Computed values

We ran DFT-PBEsol on the band of the Si-O stretch of OH bonded to Si (mixed with the bend of OH bonded to Si; motion of the slab's own bonds; the lower in wavenumber of 2 such; 3 modes per cell) at the reacting site before the step Sn-O-H* + HfCl4 → Sn-O-HfCl3* + HCl (earlier: SnCl4 binds at O-H and loses Cl as HCl, then H2O replaces the grafted group's Cl with OH, releasing HCl (three times)) on hydroxylated (101) face of α-cristobalite SiO2 with 4.9 OH nm⁻² present as single silanols (cell area 1.6 nm²) (remark: not checked against measurements) and found that its infrared intensity (per cell, field normal to the surface) is 230 km/mol.